First-principles data

- SnInAgSe$_4$ (Imma): r2SCAN cell volume per atom 26 Å3/atom
- AsSeCl, neutral vacancy on the arsenic sublattice (VAs) in a sheet, simulation box of 36 atoms: PBEsol+D3(BJ) (remark: doubtful) WF 5.6 eV
- ordered In$_{4.5}$Ga$_{0.5}$Pb (Pmmm): LDA (remark: doubtful: the k-mesh, or the interpolation on it, may be too coarse) mean density of states in a window of roughly ±0.4 eV centred on E$_F$ 0.393 states/eV per atom
- SnGaAg$_2$Sr (Imm2), (010) slab, t$_{film}$ = 9.0 Å: r2SCAN WF 3.6 eV
- ordered Ta$_{2.5}$Nb$_{0.5}$Rh (P$\bar{4}$m2): TM mean density of states in a window of roughly ±0.4 eV centred on E$_F$ 0.696 states/eV per atom
- InCuAu$_3$ (P2$_1$/c), (001) slab, t$_{film}$ = 4.2 Å: PBEsol mean density of states in a window of roughly ±0.2 eV centred on E$_F$ 0.314 states/eV per atom
- PtCu3 (Pm-3m), Nb substituting for Pt, 1 in 8: r2SCAN unit-cell parameter a 3.692 angstrom, mean distance between the dopant and its 12 nearest neighbours 2.623 angstrom, change in average atomic volume 0.753 %
- ordered Sn$_{0.3125}$Ge$_{0.6875}$ (P1), neutral vacancy on the tin sublattice (VSn) (site 1 of 5), simulation box of 48 atoms: r2SCAN mean density of states in a window of roughly ±0.4 eV centred on E$_F$ 0.154 states/eV per atom
- ordered Sc$_5$Hf$_{0.5}$Zr$_{0.5}$Ag$_4$ (I4/mmm): PET-MAD-S 1.6 (machine-learned potential) E$_f$ -0.2 eV per atom
- Cu$_5$Pt$_7$ (P4mm), nickel at the platinum position (NiPt) (site 4 of 7), 14.3% Ni doping: WC mean density of states in a window of roughly ±0.4 eV centred on E$_F$ 1.052 states/eV per atom, net spin magnetic moment per cell 0.000 μB, highest spin moment of any atom 0.000 μB
- Ni$_3$Pd$_2$Pt$_2$Fe$_3$ (P4mm), cobalt at the nickel position (CoNi) (next to 4 Fe, 4 Ni and 4 Pt), 16.7% Co doping: PBEsol (remark: doubtful: differences from other cells or methods may come from unequal k-meshes, smearings or other settings) net spin magnetic moment per cell 24.87 μB
- AuAgCaGeS$_2$Se$_2$ (C2): PET-MAD-S 1.6 (machine-learned potential) cell volume per atom 25 Å3/atom
- Au$_2$Ba$_5$O$_8$ (I4/mmm), neutral interstitial oxygen (O$_\text{i}$), simulation box of 30 atoms: r²SCAN+rVV10 (remark: doubtful: the moment doesn't fit the electron count, so bands are partly filled on this k-mesh) computed widest band gap in the vicinity of the Fermi level 0.837 eV, computed HOMO-LUMO energy gap ΔE$_{HL}$ 0.000 eV
- Bi$_6$AgPt (R$\bar{3}$): HSE06 mean density of states in a window of roughly ±0.2 eV centred on E$_F$ 0.394 states/eV per atom
- Ni$_3$Pt$_{13}$ (Amm2), neutral vacancy on the nickel sublattice (VNi) (next to 1 Ni and 11 Pt), Ni-rich limit, 32-atom supercell: PBEsol formation energy E$_f$ 1.3 eV
- MoGeO$_4$ (I4$_1$md), neutral vacancy on the molybdenum sublattice (VMo), 24-atom host supercell, chemical potentials taken from the elemental phases: HSE06 (remark: doubtful: it includes the strain energy of another functional's geometry) formation energy E$_f$ 5.5 eV
- KGeCl3 (P21/m), In substituting for Ge, 1 in 6: PBEsol substitutional energy 0.3 eV
- ZnP$_2$ (Pna2$_1$), tin at the phosphorus position (SnP) (site 1 of 2), 1/16 substitution: LDA (remark: doubtful) computed widest band gap in the vicinity of the Fermi level 0.612 eV [experiment: undoped ZnP2 (β, monoclinic): band gap = 1.6 eV (single crystal, exciton series limit, exciton absorption series)]
- La2Cu2O5 (C2/m): MACE-MPA-0 (machine-learned potential) E$_f$ -2.3 eV per atom
- ordered PbSnS$_{1.5}$Se$_{0.5}$ (R$\bar{3}$m): r2SCAN unit-cell parameter a 4.206 angstrom, unit cell dimension c 41.19 angstrom
- Cs$_2$H$_2$SSe (P$\bar{1}$): AM05 electron effective mass 0.37 m_0
- InSnAu4Sb2Bi4 (Pm): HSEsol computed E$_g$ 0.0 eV
- As2Te3, sheet: WC electron affinity 4.3 eV
- IrIn2BiO8 (Cmmm): MACE-MPA-0 (machine-learned potential) (remark: not the ground state) E$_f$ -1.3 eV per atom